First-principles data

RhPt (Pm-3m) / DFT (PBEsol) / density of states within about 0.2 eV of the Fermi level: 1.654 states/eV per atom / mean Fermi velocity: 3.280 10⁵ m/s
YCuOSe (P4/nmm), under 5 GPa pressure / HSE06 hybrid DFT / calculated smallest direct gap: 2.654 eV; vs experiment: YCuOSe (tetragonal, P4/nmm) at ambient pressure: optical gap = 2.58 eV (powder, direct, diffuse reflection)
NbNO (I41md) / r2SCAN meta-GGA (remark: without LO-TO splitting) / highest zone-center phonon frequency: 781 cm-1
YIrP2 (I-4m2), same cell size and shape as YNiP2 / optB88-vdW (remark: without LO-TO splitting) / highest zone-center phonon frequency: 459 cm-1
NaLa2TaO6 (P21/c), +1% [100] uniaxial strain / DFT (PBEsol) / static dielectric constant: 29
BiSeBr (P21/m) / B3LYP / calculated band gap: 2.3 eV; vs experiment: BiSeBr (Pnma): optical gap = 1.54 eV (light polarised E perpendicular to c)
HfZrPtS6 (P3m1), (0001) biaxial strain, ε∥ = +2.25%, ε⊥ = 0 / r2SCAN+D3(BJ) (remark: without LO-TO splitting) / highest zone-center phonon frequency: 342 cm-1
1T-ZrSe2 (P-3m1) / r2SCAN+D3(BJ) / volume: 26 Å³/atom